Calculated properties

formula, space group, theory, remark, "energy of mixing ΔE_mix (reference states: VCo2Sn and TiCo2Sn, both in space group Fm-3m) [meV per atom]"
Sn4Co8V3Ti, Pm-3m, WC, doubtful: it includes the strain energy of another functional's geometry, 0.462